First-principles data

oxygen vacancy near the a-SiO$_2$/a-InGaZnO$_4$ interface (site with 1 Ga and 2 In neighbors in amorphous InGaZnO$_4$, 1.3 Å away from interface 1) was studied in HSE06 hybrid DFT (remark: one site in one model; shallow levels aren't counted; a lower structure may be missing), where its charge state stable throughout the band gap of amorphous InGaZnO$_4$ equals 2 e.